Computed values

[optB86b-vdW] Zr5Te6 (P-3m1), substitutional Br impurity at the Te site (BrTe) (site 3 of 3), 1 out of 18 (remark: doubtful: it includes the strain energy of another functional's geometry): substitutional energy = -0.01 eV
[PBEsol] MgCdZn6S8 (P-42m), In substituting for Zn (site 1 of 3), 1 in 12: substitutional energy = 1.62 eV
[r2SCAN] LaAuS2 (C2/m), Sr substituting for La, 1 in 9: substitutional energy = 2.22 eV
[BEEF-vdW] defect pyrochlore KNbO3, substitutional Zr impurity at the Nb site (ZrNb), 1 out of 8 (remark: doubtful: it includes the strain energy of another functional's geometry): substitutional energy = 0.50 eV
[rMS-RPBEl] Pd2Si (P31m), substitutional As impurity at the Si site (AsSi) (site 2 of 2), 1 out of 9 (remark: doubtful: it includes the strain energy of another functional's geometry): substitutional energy = 0.64 eV
[r2SCAN] LaPd2Sb2 (Cmme), substitutional Hf impurity at the La site (HfLa), 1 out of 6: substitutional energy = 3.64 eV
[r2SCAN] Ga7Te10 (R32), substitutional Fe impurity at the Te site (FeTe) (site 1 of 5), 1 out of 20 (remark: doubtful: it includes the strain energy of another functional's geometry): substitutional energy = 3.80 eV
[HSE06] Ti8SiC3 (R-3m), Hf substituting for Ti (3-fold site), 1 in 16: substitutional energy = -0.38 eV